Simulation summary

compound & symmetry & functional & result \\
\hline
In$_2$Te$_2$Se & Cc & r2SCAN+rVV10 & bulk elastic modulus 24 GPa \\
Ba$_2$CeInS$_5$ & Cmc2$_1$ & r2SCAN+rVV10 & calculated bandgap 0.16 eV \\